When monoclinic PdTeSe (P2$_{1}$/c) (+1.6% uniaxial strain along [001]) is calculated with PBEsol (remark: doubtful: this method may have relaxed the cell to another structure than the given one), the energy relative to the unstrained cell is 1.607 meV/atom and the uniaxial stress, positive in tension is 1.413 GPa.
We ran PET-MAD-S 1.6 (machine-learned potential) on trigonal Te (-0.5% biaxial strain in the (0001) plane) and found that its energy relative to the unstrained cell is 0.107 meV/atom and its mean in-plane stress, positive in tension is -0.099 GPa.
When KBaZrNbO6 (F-43m) (-0.8% biaxial strain in the (001) plane) is calculated with SevenNet-0 (machine-learned potential), the energy relative to the unstrained cell is 2.077 meV/atom and the mean in-plane stress, positive in tension is -2.929 GPa.
We ran PET-MAD-S 1.6 (machine-learned potential) on scheelite ZrGeO$_{4}$ (-1.2% biaxial strain in the (110) plane) and found that its energy relative to the unstrained cell is 3.351 meV/atom and its mean in-plane stress, positive in tension is -4.326 GPa.
We ran PBEsol on a 2D sheet of CuSnO$_{2}$ (+2% uniaxial strain along a shortest lattice vector, other dimensions held) and found that its energy relative to the unstrained cell is 2.963 meV/atom.
When trigonal CaH$_{12}$O$_{6}$Br$_{2}$ (P321) (+1% uniaxial strain along [0001], other dimensions held) is calculated with MACE-MPA-0 (machine-learned potential), the energy relative to the unstrained cell is 0.099 meV/atom and the uniaxial stress, positive in tension is 0.279 GPa.
When Ba2Hf2P3Cl3 (P-6m2) (-1.5% biaxial strain in the (0001) plane) is calculated with PET-OMAD-S (machine-learned potential), the energy relative to the unstrained cell is 2.225 meV/atom and the mean in-plane stress, positive in tension is -1.035 GPa.
When orthorhombic Hf$_{2}$TiSiO$_{8}$ (Cmm2) (-1% biaxial strain in the (100) plane) is calculated with PBE, the energy relative to the unstrained cell is 4.064 meV/atom and the mean in-plane stress, positive in tension is -5.932 GPa.
When wurtzite AlAs (+3% biaxial strain in the (0001) plane, other dimensions held) is calculated with r2SCAN, the energy relative to the unstrained cell is 22.88 meV/atom and the mean in-plane stress, positive in tension is 5.056 GPa.
When MnNb2O6 (P42/mnm) (-0.8% uniaxial strain along [110]) is calculated with CHGNet 0.3.0 (machine-learned potential), the energy relative to the unstrained cell is 0.499 meV/atom and the uniaxial stress, positive in tension is -1.724 GPa.
When orthorhombic Ga$_{2}$AlAs$_{3}$ (Imm2) (-1.6% uniaxial strain along [010]) is calculated with PBEsol+D3(BJ), the energy relative to the unstrained cell is 2.062 meV/atom and the uniaxial stress, positive in tension is -1.869 GPa.
We ran MACE-MPA-0 (machine-learned potential) on rhombohedral Mg$_{2}$TiGeO$_{6}$ (R3) (-1.6% uniaxial strain along [0001]) and found that its energy relative to the unstrained cell is 1.942 meV/atom and its uniaxial stress, positive in tension is -3.790 GPa.
We ran rigid-ion Morse (force field) on anatase-type ZrO$_{2}$ (-1% biaxial strain in the (110) plane) and found that its energy relative to the unstrained cell is 1.880 meV/atom and its mean in-plane stress, positive in tension is -2.119 GPa.
When 4H-ZnS (+1.5% shear strain between [11-20] and [1-100]) is calculated with PBEsol, the energy relative to the unstrained cell is 0.453 meV/atom and the shear stress is 0.506 GPa.
When a sheet of WTe2 (+3% biaxial strain in its plane) is calculated with Stillinger-Weber (force field), the energy relative to the unstrained cell is 20.23 meV/atom and the mean in-plane stress, positive in tension is 2.761 N/m.
When tetragonal Pb$_{2}$ZrTiO$_{6}$ (I4mm) (-1% biaxial strain in the (001) plane) is calculated with PET-OMAD-S (machine-learned potential), the energy relative to the unstrained cell is 1.736 meV/atom and the mean in-plane stress, positive in tension is -2.025 GPa.